Simulation summary

We ran optB86b-vdW on r2SCAN geometries on a Nb$_{\mathrm{W}}$ center in WSi$_2$ (I4/mmm) (remark: not checked against measurements; may not be converged with the cell's size) and found that its defect formation energy of dissolved Nb, chemical potentials fixed by bulk Nb and bulk W is -0.52 eV.